Calculated properties

Compound; Symmetry; Functional; Remark; Result
AgIn₂SnBi; #156; DFT-PBEsol; -; ΔE_f 0.06 eV/atom
LiCo2GaO4; I-42m; PBEsol+DMFT; not the ground state; calculated VBM–CBM gap 3.30 eV